| Crystal | Symmetry | Case | Theory | Remark | m_h* (harmonic average over directions) [m0] | measured |
|---|---|---|---|---|---|---|
| scheelite-type silver pertechnetate | - | under uniaxial strain of +3% in the [001] direction, other dimensions fixed | optB88-vdW | - | 2.260 | - |
| gamma-gallium(II) selenide | - | +2% (0001) biaxial strain | PBE+D3 | doubtful: the gap is so narrow that the bands may be inverted | 0.117 | GaSe (phase not stated): hole mass 0.5 m_e (density-of-states, approximate value, p-type, Hall constant) |
| Ga₂AlAsSb₂ | Imm2, orthorhombic | - | DFT-PBEsol | - | 0.088 | - |
| cubic strontium titanium oxide | - | - | DFT-r2SCAN | doubtful | 1.152 | - |